r2SCAN run on MgO4Os, (010)-oriented slab, ~13 Å thick ({110} of the parent tetragonal lattice) finished: electron work function = 5.91 eV
PBEsol run on Al3RhRu2 in #123, (110) slab, 8.4 Å slab finished: electron work function = 4.81 eV
MS-PBEl run on CuNiTe, (001)-oriented slab, ca. 12 Å thick, in the ordered crystal's own setting, outermost Cu sites occupied by Mn finished: electron work function = 3.83 eV
HSE06 run on CMg2Rh6 in #225, (111) slab, 4.5 Å slab finished: electron work function = 4.57 eV
HSE12s+SOC run on CrB-type GeY, (110) slab, 15.8 Å slab finished: electron work function = 2.38 eV
v2-sregTM run on RhPt2Al3 in P4/mmm, (110) surface, 6.2 Å film finished: electron work function = 4.96 eV
SG4 run on ordered Cd0.5Hg0.5S in #166, (10-10) slab, 4.7 Å slab (remark: doubtful) finished: electron work function = 5.05 eV
r2SCAN run on Ga2InSb3 in #20, (110) slab, 12.0 Å slab finished: electron work function = 4.28 eV
PBEsol run on V8W in #139, (101) slab, 11.3 Å slab finished: electron work function = 3.96 eV
HSE06 run on AlRu3Ta4 in #123, (110) slab, 4.2 Å slab finished: electron work function = 4.37 eV
r2SCAN run on Fe3Sn, (10-10) film, about 9 Å thick, with Pb for the outermost Sn finished: electron work function = 4.35 eV
PBEsol run on TaPt in P4/mmm, (101) surface, 4.6 Å film finished: electron work function = 4.86 eV
PBEsol run on EuPd3, (111)-oriented slab, approx. thickness 7 Å, La instead of the outermost Eu finished: electron work function = 3.69 eV
r2SCAN run on CaGeRhSi2 in #107, (100) slab, 4.2 Å slab finished: electron work function = 4.31 eV
r2SCAN run on Ir3LaMg3Y2 in #38, (010) slab, 18.8 Å slab finished: electron work function = 2.97 eV
r2SCAN+D3(BJ) run on RhSr2 in #225, (311) slab, 10.9 Å slab (remark: doubtful: the cells may differ in a second way, such as a distortion that only some of them made, so their differences needn't come from the stated change) finished: electron work function = 2.47 eV
PBEsol run on IrNiTaZn in #119, (100) slab, 3.9 Å slab finished: electron work function = 4.38 eV
r2SCAN run on SrMgPd2 in R-3m, (11-20) surface, 9.0 Å film finished: electron work function = 3.44 eV
HSE06 run on Au6ScZr2 in #12, (010) slab, 7.7 Å slab finished: electron work function = 4.49 eV
r2SCAN+SOC run on CuHfZn in #187, (11-20) slab, 12.8 Å slab finished: electron work function = 4.53 eV
r2SCAN run on V5Si in Cmmm, (010) surface, 18.3 Å film finished: electron work function = 5.08 eV
r2SCAN+rVV10 run on AgCu5Ni in #160, (11-20) slab, 3.9 Å slab finished: electron work function = 4.44 eV
PBEsol run on CaMg3Zn in #11, (010) slab, 8.5 Å slab finished: electron work function = 3.39 eV
r2SCAN run on HfSe8Ti2V in #10, two-dimensional crystal, number of layers: 2 finished: electron work function = 5.75 eV
r2SCAN run on La7Sr in #71, (100) slab, 9.2 Å slab finished: electron work function = 2.75 eV
HISS+SOC run on NbSeSi in #129, two-dimensional crystal, number of layers: 2 (remark: doubtful) finished: electron work function = 4.67 eV
LDA run on Ir3Zn2 in R-3m, (10-11) surface, 9.4 Å film finished: electron work function = 5.22 eV
r2SCAN run on SrCuO2, (100) film, about 9 Å thick, with Co for the outermost Cu (remark: doubtful: the cells may be in different spin or electronic states, so their differences needn't come from the stated change) finished: electron work function = 2.84 eV
PBEsol run on CuHfInPd in #216, (110) slab, 13.6 Å slab finished: electron work function = 4.30 eV
BEEF-vdW run on TaSn2S6 in C2/m, sheet, 2 layers finished: electron work function = 5.76 eV
PBEsol run on BaInSr in #216, (110) slab, 8.6 Å slab finished: electron work function = 2.79 eV
HSEsol run on Ru3PtNi2 in Pmma, (100) surface, 5.6 Å film finished: electron work function = 4.92 eV